| formula | system | functional | peak kinetic energy of any non-PKA atom (35.7 eV recoil) [eV] | peak kinetic energy of any non-PKA atom (42.8 eV recoil) [eV] | peak kinetic energy of any non-PKA atom (46.9 eV recoil) [eV] | peak kinetic energy of any non-PKA atom (51.4 eV recoil) [eV] |
|---|---|---|---|---|---|---|
| Si2N2O | recoiling Si atom, sinoite structure, axes c < b < a, bonded to 3 N and 1 O, 200-atom cell at 0 K, kicked about 3° off [100], 59° from pointing at a bonded neighbour, on a line that passes 1.5 Å from the N atom 0.9 Å ahead | r2SCAN molecular dynamics | 3.0 | 5.0 | 6.4 | 8.2 |